DFT results

When defect chalcopyrite zinc gallium telluride is calculated with r2SCAN, of the electrons alone, at long wavelengths, the birefringence is 0.026 and the refractive index is 3.014.
We ran r2SCAN, of the electrons alone, at long wavelengths on AgPbOBr (space group P4/nmm) and found that its birefringence is 0.007 and its refractive index is 2.386.